Calculated properties

We ran PBE0-D3(BJ)//ωB97X-D3(BJ) on the gas-phase dissociative ionization e⁻ + RuOBr3 → RuBr3⁺ + O + 2 e⁻ (remark: not checked against measurements; a ground state's spin is unsure) and found that its thermochemical threshold energy at 0 K is 13.15 eV.

When the dissociative attachment process e + CH2FCHF → F⁻ + CH2FCH in the gas phase (parent molecule: 1,2-difluoroethyl radical) is calculated with B2GP-PLYP-D3(BJ)//ωB97X-D3(BJ) (remark: not checked against measurements; a ground state's spin is unsure), the thermochemical threshold energy at 0 K is 1.81 eV.

When the gas-phase dissociative electron attachment e⁻ + AsH2(NCO) → AsH(NCO) + H⁻ is calculated with B2GP-PLYP-D3(BJ)//ωB97X-D3(BJ) (remark: not checked against measurements), the thermochemical threshold energy at 0 K is 2.33 eV.

We ran ωB97M-V//ωB97X-D3(BJ) on the gas-phase dissociative electron attachment e⁻ + CF2=CFCH=CH2 → C2F3⁻ + C2H3 (parent molecule: 1,1,2-trifluoro-1,3-butadiene) (remark: not checked against measurements) and found that its thermochemical threshold energy at 0 K is 2.94 eV.